Simulation summary

Task: estimate the r²SCAN+D3(BJ)-ATM result for FrCsH₂O₂ [Cm].
Answer: mixing energy relative to FrHO and CsHO in the Cmc21 structure 0.890 meV atom⁻¹